compound & space group & system & method & remark & result & experimental value \\
\hline
(104)-oriented Ti2GaSi3 surface & Amm2 & - & DFT-r2SCAN & - & surface energy 1.79 J/m2 & - \\
BaLu2Te4 & Pnma & - & G0W0 with the Wannier-Mott model (from r2SCAN) & with the binding by the Wannier-Mott model & calculated optical gap by G0W0 and the Bethe-Salpeter equation 1.75 eV; energy of the lowest direct exciton by G0W0 and the Bethe-Salpeter equation 1.75 eV & - \\
LiIr4Al3 & I4/mmm & - & DFT-r2SCAN & - & spin polarisation of the current, negative for the minority spin 0.00 %; lowest plasma frequency of any direction 6.83 eV; highest plasma frequency of any direction 7.42 eV; resistivity times mean free path 10.6 10⁻¹⁶ Ω m²; resistivity times mean free path, along the best axis 10.0 10⁻¹⁶ Ω m²; resistivity times mean free path, along the worst axis 12.1 10⁻¹⁶ Ω m² & - \\
Al2Hf5N3 & R-3m & compare: mixture & LDA against the same mixture relaxed again & - & energy in LDA above the mixture of its competing phases 10 meV per atom & - \\
SrGe(PO4)2 & C2/m & - & DFT-r2SCAN & - & net magnetic moment 0.00 μB/atom & - \\
Ba4Pt3O9 & P1 & - & DFT-HSE06 & - & formation energy -1.77 eV/atom & - \\
Gd2Ni2O5 & P4/mmm & - & r2SCAN+U & - & shear modulus 58 GPa; Young's modulus 153 GPa & - \\
Ba2CoO4 & P21/c & - & r2SCAN+U & - & density 5.56 g/cm³; energy above competing phases -19 meV/atom & - \\
La2Ti3O9 & C2/m & (31-1) surface & r2SCAN+rVV10 & from the mean of two faces 1.8 eV apart; a learned potential puts a cut that couldn't be used 0.09 J/m² lower; the crystal distorts in a learned potential & semilocal electron affinity 3.25 eV; semilocal ionisation energy 5.74 eV & - \\
Sr3ZnSe4 & P-43m & - & r2SCAN+rVV10 & - & bulk modulus 37 GPa & - \\
La5Sb4Br & Immm & - & r2SCAN+rVV10 & - & density 6.21 g/cm³; energy above competing phases 21 meV/atom; cohesive energy 4.94 eV/atom; states at Fermi level 0.42 per eV per atom & - \\
SnGeTe2 & Pm & Cu_Sn center & a hydrogen-like model (on r2SCAN+rVV10's band mass) & a hydrogen-like estimate & defect's acceptor level, above the valence-band top 0.00 eV & - \\
(102)-oriented Cu3BSe4 surface & I-42m & - & DFT-r2SCAN & - & surface energy 0.44 J/m2 & - \\
trigonal GST & - & - & r2SCAN+rVV10 & - & bulk modulus 37 GPa & bulk modulus = 44 GPa (trigonal, Birch-Murnaghan fit) \\
Ni15O16 & C2/m & - & DFT-r2SCAN & - & elongation of the equilibrium shape 1; flatness of the equilibrium shape 1.02; mean surface energy of the equilibrium shape 1.033 J/m²; formation energy of a 5 nm particle -1.046 eV per atom; sphericity of the equilibrium shape 0.81 & - \\
Ti2Zn3Al3 & Pmmm & - & r2SCAN+rVV10 & - & net magnetic moment 0.00 μB/atom & - \\
Sc2MgGe2 & P4/mbm & (110) surface & DFT-r2SCAN & - & surface energy 1.45 J/m2 & - \\
Pd7In & Fm-3m & - & DFT-r2SCAN & - & volume 15.4 Å³/atom & - \\
chalcopyrite CuGaS2 & I-42d & - & r2SCAN+rVV10 & - & surface energy of the lowest termination of (001) 1.011 J/m² & - \\
ZrNiGa & P-62m & - & DFT-PBEsol & - & bulk modulus 157 GPa & - \\
(010)-oriented Mn3Ga4 surface & C2/m & - & DFT-r2SCAN & - & surface energy 1.16 J/m2 & - \\
HgCdO2 & I-42d & - & DFT-r2SCAN & - & net magnetic moment 0.00 μB/atom & - \\
Fe2(C2H10N2)(SO4)2F2·2H2O & P-1 & - & r2SCAN+rVV10 & - & largest atomic moment 3.38 μB; magnetisation 0.00 T; lead of parallel spins over the best other order -32 meV per magnetic atom & - \\
CuMg2InSe4 & Cm & - & DFT-HSE06 & - & calculated least direct gap 1.03 eV; calculated band gap with spin-orbit coupling 1.01 eV & - \\
In2GeTe & I-42d & - & r2SCAN+rVV10 & - & formation energy -0.21 eV/atom & - \\
wurtz-stannite Ag2CdGeS4 & - & - & G0W0@r2SCAN (with r2SCAN's spin-orbit coupling added) & - & calculated least direct gap by G0W0 with spin-orbit coupling 1.85 eV; calculated excess of the least direct gap over the band gap by G0W0 with spin-orbit coupling 0.00 eV & - \\
CdAs2 (cadmium diarsenide) & P2_1/c & - & r2SCAN+rVV10 & - & formation energy -0.11 eV/atom & CdAs2 (tetragonal, I4122): formation enthalpy = -17.5 kJ/mol, or -0.0605 eV/atom (298 K) \\
(001)-oriented Pd4SiAs surface & Pnma & - & DFT-r2SCAN & - & work function 4.79 eV & - \\
RuNbO4 & I4_1md & - & DFT-r2SCAN & - & volume 11.2 Å³/atom & - \\
AgC3ON3 & Pbca & - & r2SCAN+rVV10 & - & depth of the self-trapped hole's level 0.44 eV; hole self-trapping energy 0.148 eV & - \\
Ti2Mo3Si3 & I4/m & (211) surface & DFT-r2SCAN & - & surface energy 2.41 J/m2 & - \\
(121)-oriented MnNi4 surface & I4/m & - & DFT-r2SCAN & - & surface energy 2.01 J/m2 & - \\